DFT results

DFT-PBEsol predicts that Mg4PtCu in I422 has an enthalpy of formation of -0.39 eV/atom.
Experiment gives unstrained TiN (face-centred cubic, Fm-3m) a resistivity of 21.7 μΩ cm. DFT-r2SCAN predicts that rock-salt TiN in Fm-3m, no. 225 (+1.5% (001) biaxial strain, out-of-plane dimension fixed) has a room-temperature resistivity of 20.0 uOhm cm.
DFT-HSE06 predicts that ZrNi2Si2 in I4/mmm (-0.75% biaxial strain in the (110) plane) has a calculated band gap E_g of 0.00 eV.
PBEsol+DMFT gives CaRuO4 in I41/a, no. 88 (+1% (001) biaxial strain, out-of-plane dimension fixed) a largest local d moment surviving at long times in the paramagnet of 1.242 μB and a largest equal-time local magnetic moment of any d shell of 1.933 μB.
LDA+U gives SrMn2P2 in P-3m1, no. 164 (with the lattice vectors of CaMn2P2) a net magnetic moment μ of 0.51 μB/atom.
MACE-MPA-0 (machine-learned potential) predicts that MoRuNi2 in I-4m2, no. 119 has an enthalpy of formation of -0.03 eV/atom.
DFT-HSE06 predicts that KC in Immm, no. 71 has a calculated lowest direct band-gap energy E_dir of 4.548 eV.
r2SCAN+SOC gives TiAu4Al3 in P4/mmm, no. 123 a mean atomic volume of 16.2 Å^3/atom.